Ru_Ni at the (011) twin boundary of MnP-type NiSi, solute concentration at the boundary of 1 atom/0.66 nm² / DFT (r2SCAN) (remark: not checked against measurements) / min E<sub>seg</sub> vs. substitutional solute in bulk NiSi (E<sub>seg</sub> < 0: segregation favored): -0.07 eV
B on the Si site at the Pnma NiSi(010)/Ta-terminated WC-type TaN(0001) coincidence interface, interfacial solute density of one atom per 1.42 nm², 5:19 surface cells in coincidence at 7.4°, TaN side strained by 3.5% and -3% / RPBE (remark: not checked against measurements; an idealized interface, with no sites tried inside the TaN; the solute relaxes over 1 Å off that site) / min E<sub>seg</sub> vs. substitutional solute in bulk NiSi (E<sub>seg</sub> < 0: segregation favored): -0.79 eV